First-principles data

crystal	symmetry	method	computed band gap E_g [eV]
K2NiF4-type barium orthostannate	-	r²SCAN	3.45
BeZnGa4SnGeP8	P-42m	DD-r2SCANH with spin-orbit coupling	1.52
Ti6IrGa	Pm-3	GGA-PBEsol	0.00
Ti6SnO	P63/m	r²SCAN	0.00
Zr6BeGe2	P-62m	r²SCAN	0.00
SiN2	Pa-3	GW (G0W0@r2SCAN)	7.26
Sc6Hf2N	Fm-3m	GGA-PBEsol	0.00
Ca4PbTi3O12	P-1	r²SCAN	2.50
MgNb2O4	Pbcm	GGA-PBEsol	1.18
ZnMnO2	P3m1	HSE	1.70
YBiHf2O8	P1	DD-r2SCANH with spin-orbit coupling	3.52
KLaO2	P63/mmc	HSE	5.24
Ti3Si	P42/n	r²SCAN	0.00
PbHfO4	Pnc2	r²SCAN	1.84
Zr4Ta5Os2Al	Amm2	r²SCAN	0.00
CsZr2N3	P-3m1	r²SCAN	1.45